(110) cubic GaSb surface, film thickness 17.3 Å by DFT (LDA) -> electron affinity 4.16 eV; vs lab value: electron affinity 4.06 eV (single crystal, (110) face, photoelectric threshold minus gap)